Simulation summary

With PBEsol, we obtain for AuCuInSn3 (P3m1, trigonal) a density of states within about 0.4 eV of the Fermi level of 0.392 states/eV per atom.

Calculations on a neutral missing niobium atom (v_Nb) (4-fold site) in Nb3Ge2 (P4/mbm, tetragonal) (simulation box of 30 atoms) with r2SCAN yield a density of states within about 0.4 eV of the Fermi level of 0.466 states/eV per atom.